Computed values

We ran GGA-PBE on NiAl3 (R-3m) and found that its avg. Fermi velocity vF is 7.009 10⁵ m/s, its free-carrier plasma energy averaged over all directions is 6.156 eV, its basal-plane Drude plasma energy ħω_p is 6.548 eV, its c-axis Drude plasma frequency is 5.285 eV, its orientation-averaged ρλ product is 11.64 10⁻¹⁶ Ω m² and its product of resistivity and electron mean free path in the ab plane is 10.79 10⁻¹⁶ Ω m².

When GaSb (Pmmn) is calculated with GGA-PBE, the ΔEf is 0.03 eV/atom. Experiment gives GaSb (F-43m) a formation enthalpy of -41.8 kJ/mol (298 K).

When ordered Hf0.25Zr0.75O2 (P-4m2) (-1.5% equibiaxial strain in (001)) is calculated with GGA-PBE (remark: doubtful), the mh* (harmonic average over directions) is 1.252 m0.

We ran rev-vdW-DF2 on ordered Sn0.5Ge0.5O (P4/nmm) (+0.8% equibiaxial strain in (001)) and found that its theoretical minimum direct band gap is 1.931 eV.